Simulation summary

Ba<sub>2</sub>CdO<sub>3</sub> (No. 71) / hybrid DFT (HSE06) / theoretical energy band gap: 3.1 eV
ordered Hf<sub>0.75</sub>Zr<sub>0.25</sub>N (No. 25) / r2SCAN+rVV10 / ΔH<sub>f</sub>: -2.0 eV atom⁻¹